Computed values

amorphous In-Ga oxide (In:Ga = 1:1), O atom (bonded to 3 In; 2.84 Å from the defect) at an O vacancy holding one H (charge -1; as H on metal; the missing O was bonded to 1 In and 2 Ga; nearest metals Ga at 2.0 Å, Ga at 2.2 Å, In at 2.3 Å, In at 2.8 Å and In at 3.5 Å) | r²SCAN (remark: such values missed their lab check; a learned potential made the glass; metals trap two of the electrons, and in HSE06 such forms are almost never as stable as charge +1; includes a lasting rearrangement of the glass) | oxygen-17 quadrupolar coupling C_Q 5.76 MHz | EFG asymmetry parameter η 0.58